Cd1 Ga1 Li1 Te3 in Cm
functional: TPSSh
calculated band gap Eg: 1.55 eV